compound  space group  case  functional  remark  defect formation energy [eV]
ordered In0.5Al1.5O3  R3, No. 146  neutral O vacancy (4-fold site), 40-atom supercell, referenced to the pure elements  RPBE+D3  doubtful: it includes the strain energy of another functional's geometry  4.47